| Compound | Space group | Case | Theory | Remark | Result |
|---|---|---|---|---|---|
| Pb3AgZr5 | P63/mcm | r2SCAN lattice parameters and atomic positions | r2SCAN | - | Sharvin conductance per unit area through the (0001) plane 0.543 ×10¹⁵ S/m²; Sharvin conductance per unit area through the (10-10) plane 0.228 ×10¹⁵ S/m²; Sharvin conductance per unit area through the (11-20) plane 0.229 ×10¹⁵ S/m²; Sharvin conductance per unit area through the (10-11) plane 0.450 ×10¹⁵ S/m² |
| D022 Ga3Hf | I4/mmm | - | PBEsol | not checked against measurements | Sharvin conductance per unit area through the (001) plane 0.467 ×10¹⁵ S/m²; Sharvin conductance per unit area through the (100) plane 0.532 ×10¹⁵ S/m²; Sharvin conductance per unit area through the (110) plane 0.483 ×10¹⁵ S/m²; Sharvin conductance per unit area through the (101) plane 0.531 ×10¹⁵ S/m²; Sharvin conductance per unit area through the (111) plane 0.488 ×10¹⁵ S/m²; ⟨G/A⟩ in the ballistic limit, averaged over all plane normals 0.504 ×10¹⁵ S/m² |
| A15 V3As | Pm-3n | r2SCAN lattice parameters and atomic positions | r2SCAN + SOC | - | Sharvin conductance per unit area through the (001) plane 0.296 ×10¹⁵ S/m²; Sharvin conductance per unit area through the (110) plane 0.305 ×10¹⁵ S/m²; Sharvin conductance per unit area through the (111) plane 0.312 ×10¹⁵ S/m² |
| Sn6Au4K | Fddd | r2SCAN-relaxed structure, a < b < c | PBEsol | - | Sharvin conductance per unit area through the (001) plane 0.169 ×10¹⁵ S/m²; Sharvin conductance per unit area through the (100) plane 0.321 ×10¹⁵ S/m²; Sharvin conductance per unit area through the (010) plane 0.338 ×10¹⁵ S/m²; Sharvin conductance per unit area through the (110) plane 0.328 ×10¹⁵ S/m²; Sharvin conductance per unit area through the (101) plane 0.309 ×10¹⁵ S/m²; Sharvin conductance per unit area through the (011) plane 0.324 ×10¹⁵ S/m² |
| RuLaSi | P4/nmm | r2SCAN lattice parameters and atomic positions | HSE06 | - | Sharvin conductance per unit area through the (001) plane 0.526 ×10¹⁵ S/m²; Sharvin conductance per unit area through the (100) plane 0.412 ×10¹⁵ S/m²; Sharvin conductance per unit area through the (110) plane 0.426 ×10¹⁵ S/m²; Sharvin conductance per unit area through the (101) plane 0.481 ×10¹⁵ S/m²; Sharvin conductance per unit area through the (111) plane 0.457 ×10¹⁵ S/m² |
| LiIrSn4 | I4/mcm | r2SCAN structure | LAK | - | Sharvin conductance per unit area through the (001) plane 0.250 ×10¹⁵ S/m²; Sharvin conductance per unit area through the (100) plane 0.104 ×10¹⁵ S/m²; Sharvin conductance per unit area through the (110) plane 0.111 ×10¹⁵ S/m²; Sharvin conductance per unit area through the (101) plane 0.168 ×10¹⁵ S/m²; Sharvin conductance per unit area through the (111) plane 0.150 ×10¹⁵ S/m² |
| rock-salt NbC | Fm-3m | - | TASK | not checked against measurements | Sharvin conductance per unit area through the (001) plane 0.919 ×10¹⁵ S/m²; Sharvin conductance per unit area through the (110) plane 1.05 ×10¹⁵ S/m²; Sharvin conductance per unit area through the (111) plane 1.11 ×10¹⁵ S/m²; ⟨G/A⟩ in the ballistic limit, averaged over all plane normals 1.05 ×10¹⁵ S/m² |
| BaPd | Cmcm | r2SCAN structure, axes a < c < b | r2SCAN | - | Sharvin conductance per unit area through the (111) plane 0.0867 ×10¹⁵ S/m² |
| PbZnCa | P63/mmc | r2SCAN lattice parameters and atomic positions | HSE06 | - | Sharvin conductance per unit area through the (0001) plane 0.0281 ×10¹⁵ S/m²; Sharvin conductance per unit area through the (10-10) plane 0.0661 ×10¹⁵ S/m²; Sharvin conductance per unit area through the (11-20) plane 0.0680 ×10¹⁵ S/m²; Sharvin conductance per unit area through the (10-11) plane 0.0613 ×10¹⁵ S/m² |
| Pu2C3-type Y2C3 | - | r2SCAN lattice parameters and atomic positions | HSE06 | - | Sharvin conductance per unit area through the (001) plane 0.0994 ×10¹⁵ S/m²; Sharvin conductance per unit area through the (110) plane 0.101 ×10¹⁵ S/m²; Sharvin conductance per unit area through the (111) plane 0.103 ×10¹⁵ S/m² |
| B2 RuSc | - | r2SCAN lattice parameters and atomic positions | r2SCAN | - | Sharvin conductance per unit area through the (001) plane 1.03 ×10¹⁵ S/m²; Sharvin conductance per unit area through the (110) plane 1.17 ×10¹⁵ S/m²; Sharvin conductance per unit area through the (111) plane 1.22 ×10¹⁵ S/m² |
| RhLa | Cmcm | relaxed using the r2SCAN functional, a the shortest axis and b the longest | r2SCAN | - | Sharvin conductance per unit area through the (111) plane 0.280 ×10¹⁵ S/m² |
| CoWP | Pnma | after r2SCAN structural relaxation, unit cell with b < a < c | HSE06 | - | Sharvin conductance per unit area through the (111) plane 0.344 ×10¹⁵ S/m² |
| IrTiSi | Pnma | after r2SCAN structural relaxation, unit cell with b < a < c | r2SCAN | - | Sharvin conductance per unit area through the (001) plane 0.452 ×10¹⁵ S/m²; Sharvin conductance per unit area through the (100) plane 0.369 ×10¹⁵ S/m²; Sharvin conductance per unit area through the (010) plane 0.453 ×10¹⁵ S/m²; Sharvin conductance per unit area through the (110) plane 0.411 ×10¹⁵ S/m²; Sharvin conductance per unit area through the (101) plane 0.430 ×10¹⁵ S/m²; Sharvin conductance per unit area through the (011) plane 0.454 ×10¹⁵ S/m² |
| PdSr2 | Pnma | after r2SCAN structural relaxation, unit cell with b < a < c | PBEsol | - | Sharvin conductance per unit area through the (001) plane 0.190 ×10¹⁵ S/m²; Sharvin conductance per unit area through the (100) plane 0.170 ×10¹⁵ S/m²; Sharvin conductance per unit area through the (010) plane 0.158 ×10¹⁵ S/m²; Sharvin conductance per unit area through the (110) plane 0.169 ×10¹⁵ S/m²; Sharvin conductance per unit area through the (101) plane 0.181 ×10¹⁵ S/m²; Sharvin conductance per unit area through the (011) plane 0.172 ×10¹⁵ S/m² |
| Rh2Ge | Pnma | after r2SCAN structural relaxation, unit cell with b < a < c | HSE06 | - | Sharvin conductance per unit area through the (111) plane 0.443 ×10¹⁵ S/m² |
| CuLaGe2 | Cmcm | r²SCAN geometry, c < a < b setting | r2SCAN + SOC | - | Sharvin conductance per unit area through the (111) plane 0.304 ×10¹⁵ S/m² |
| Cu4Sc3Ge4 | Immm | r2SCAN-relaxed structure, a < b < c | LAK | - | Sharvin conductance per unit area through the (001) plane 0.184 ×10¹⁵ S/m²; Sharvin conductance per unit area through the (100) plane 0.289 ×10¹⁵ S/m²; Sharvin conductance per unit area through the (010) plane 0.253 ×10¹⁵ S/m²; Sharvin conductance per unit area through the (110) plane 0.296 ×10¹⁵ S/m²; Sharvin conductance per unit area through the (101) plane 0.283 ×10¹⁵ S/m²; Sharvin conductance per unit area through the (011) plane 0.252 ×10¹⁵ S/m² |
| Rh8Sr3B6 | Fmmm | r2SCAN-relaxed structure, a < b < c | r2SCAN | - | Sharvin conductance per unit area through the (001) plane 0.318 ×10¹⁵ S/m²; Sharvin conductance per unit area through the (100) plane 0.346 ×10¹⁵ S/m²; Sharvin conductance per unit area through the (010) plane 0.298 ×10¹⁵ S/m²; Sharvin conductance per unit area through the (110) plane 0.331 ×10¹⁵ S/m²; Sharvin conductance per unit area through the (101) plane 0.355 ×10¹⁵ S/m²; Sharvin conductance per unit area through the (011) plane 0.339 ×10¹⁵ S/m² |
| MgGa2 | Pbam | r2SCAN structure, axes c < a < b | r2SCAN | - | Sharvin conductance per unit area through the (111) plane 0.496 ×10¹⁵ S/m² |
| TiSi2-type TiGe2 | - | a < b < c | HSE06 | not checked against measurements | Sharvin conductance per unit area through the (001) plane 0.470 ×10¹⁵ S/m²; Sharvin conductance per unit area through the (100) plane 0.553 ×10¹⁵ S/m²; Sharvin conductance per unit area through the (010) plane 0.479 ×10¹⁵ S/m²; Sharvin conductance per unit area through the (110) plane 0.534 ×10¹⁵ S/m²; Sharvin conductance per unit area through the (101) plane 0.526 ×10¹⁵ S/m²; Sharvin conductance per unit area through the (011) plane 0.517 ×10¹⁵ S/m² |
| anti-post-perovskite V3PN | - | - | TASK | not checked against measurements | Sharvin conductance per unit area through the (001) plane 0.701 ×10¹⁵ S/m²; Sharvin conductance per unit area through the (100) plane 0.718 ×10¹⁵ S/m²; Sharvin conductance per unit area through the (010) plane 0.514 ×10¹⁵ S/m²; Sharvin conductance per unit area through the (110) plane 0.695 ×10¹⁵ S/m²; Sharvin conductance per unit area through the (101) plane 0.723 ×10¹⁵ S/m²; Sharvin conductance per unit area through the (011) plane 0.643 ×10¹⁵ S/m² |
| Zr3Pd4 | R-3 | r2SCAN structure | r2SCAN + SOC | - | Sharvin conductance per unit area through the (0001) plane 0.434 ×10¹⁵ S/m²; Sharvin conductance per unit area through the (10-10) plane 0.303 ×10¹⁵ S/m²; Sharvin conductance per unit area through the (11-20) plane 0.301 ×10¹⁵ S/m²; Sharvin conductance per unit area through the (10-11) plane 0.412 ×10¹⁵ S/m² |
| Sr2LiGe3 | Fmmm | r2SCAN-relaxed structure, a < b < c | r2SCAN | - | Sharvin conductance per unit area through the (111) plane 0.0856 ×10¹⁵ S/m² |
| B33 ZrNi | Cmcm | r2SCAN structure, axes a < c < b | LAK | the lattice has imaginary phonons at 295 K in one or more functionals | Sharvin conductance per unit area through the (111) plane 0.509 ×10¹⁵ S/m² |
| PdZrSb | Pnma | after r2SCAN structural relaxation, unit cell with b < a < c | PBEsol | - | Sharvin conductance per unit area through the (001) plane 0.258 ×10¹⁵ S/m²; Sharvin conductance per unit area through the (100) plane 0.311 ×10¹⁵ S/m²; Sharvin conductance per unit area through the (010) plane 0.221 ×10¹⁵ S/m²; Sharvin conductance per unit area through the (110) plane 0.249 ×10¹⁵ S/m²; Sharvin conductance per unit area through the (101) plane 0.314 ×10¹⁵ S/m²; Sharvin conductance per unit area through the (011) plane 0.230 ×10¹⁵ S/m² |
| PdLi2H2 | I4/mmm | r2SCAN lattice parameters and atomic positions | LAK | - | Sharvin conductance per unit area through the (001) plane 0.0490 ×10¹⁵ S/m²; Sharvin conductance per unit area through the (100) plane 0.228 ×10¹⁵ S/m²; Sharvin conductance per unit area through the (110) plane 0.228 ×10¹⁵ S/m²; Sharvin conductance per unit area through the (101) plane 0.219 ×10¹⁵ S/m²; Sharvin conductance per unit area through the (111) plane 0.223 ×10¹⁵ S/m² |
| Ta2B | I4/mcm | r2SCAN lattice parameters and atomic positions | HSE06 | the lattice has imaginary phonons at 295 K in one or more functionals | Sharvin conductance per unit area through the (001) plane 0.823 ×10¹⁵ S/m²; Sharvin conductance per unit area through the (100) plane 0.445 ×10¹⁵ S/m²; Sharvin conductance per unit area through the (110) plane 0.425 ×10¹⁵ S/m²; Sharvin conductance per unit area through the (101) plane 0.727 ×10¹⁵ S/m²; Sharvin conductance per unit area through the (111) plane 0.660 ×10¹⁵ S/m² |
| PtSrSb | P-6m2 | r2SCAN lattice parameters and atomic positions | HSE06 | without dispersion, so weakly bound layers or chains may lie too far apart | Sharvin conductance per unit area through the (0001) plane 0.262 ×10¹⁵ S/m²; Sharvin conductance per unit area through the (10-10) plane 0.495 ×10¹⁵ S/m²; Sharvin conductance per unit area through the (11-20) plane 0.516 ×10¹⁵ S/m²; Sharvin conductance per unit area through the (10-11) plane 0.451 ×10¹⁵ S/m² |
| InCu4Mg | F-43m | - | r2SCAN | not checked against measurements | Sharvin conductance per unit area through the (001) plane 0.846 ×10¹⁵ S/m²; Sharvin conductance per unit area through the (110) plane 0.890 ×10¹⁵ S/m²; Sharvin conductance per unit area through the (111) plane 0.852 ×10¹⁵ S/m²; ⟨G/A⟩ in the ballistic limit, averaged over all plane normals 0.872 ×10¹⁵ S/m² |
| Pt2MgCa2 | Immm | - | HSE06 | not checked against measurements | Sharvin conductance per unit area through the (001) plane 0.399 ×10¹⁵ S/m²; Sharvin conductance per unit area through the (100) plane 0.519 ×10¹⁵ S/m²; Sharvin conductance per unit area through the (010) plane 0.540 ×10¹⁵ S/m²; Sharvin conductance per unit area through the (110) plane 0.537 ×10¹⁵ S/m²; Sharvin conductance per unit area through the (101) plane 0.524 ×10¹⁵ S/m²; Sharvin conductance per unit area through the (011) plane 0.517 ×10¹⁵ S/m² |
| Bi2Pd2Sr | P4/nmm | r2SCAN lattice parameters and atomic positions | r2SCAN | without dispersion, so weakly bound layers or chains may lie too far apart | Sharvin conductance per unit area through the (001) plane 0.199 ×10¹⁵ S/m²; Sharvin conductance per unit area through the (100) plane 0.451 ×10¹⁵ S/m²; Sharvin conductance per unit area through the (110) plane 0.442 ×10¹⁵ S/m²; Sharvin conductance per unit area through the (101) plane 0.429 ×10¹⁵ S/m²; Sharvin conductance per unit area through the (111) plane 0.429 ×10¹⁵ S/m² |